First-principles data

## amorphous HfO2 surface bearing 6.7 OH groups per nm², reaction O-H* + Hf(OiPr)4 → O-Hf(OiPr)3* + iPrOH (Hf(OiPr)4 = tetraisopropoxohafnium) at a full inhibitor layer of (dimethylamino)trimethylsilane (bound by SiMe3(NMe2) + H* → SiC3H9* + C2H7N; 2.5 per nm²), 1.19 nm² cell
r²SCAN+rVV10 results
remark: a surface atom is drawn up, over an unknown barrier; one patch of a glass that a learned potential made
smaller reactive H-O separation at the transition state: 1.16 angstrom
transition-state H-O distance of the reacting pairs, longer of the two: 1.28 angstrom
smaller reactive Hf-O separation at the transition state: 2.15 angstrom
transition-state Hf-O distance of the reacting pairs, longer of the two: 2.15 angstrom